First-principles data

* ScZr2NbC4 in Imma, #74: r2SCAN+rVV10 heat of formation -0.91 eV atom⁻¹